Simulation summary

cleavage of adsorbed OH into coadsorbed H and O on an Mo(110) surface with a preexisting O coverage of 10.7 nm⁻², periodic surface cell of 1.12 square nanometres / optB88-vdW//rev-vdW-DF2 (remark: the same calculation in rev-vdW-DF2 missed its lab check on clean surfaces' barriers; the layer rearranges into a lower form than its reference; the layer has a lower arrangement that the search missed) / reverse barrier height, E_b,rev, from products at infinite separation on the surface 1.75 eV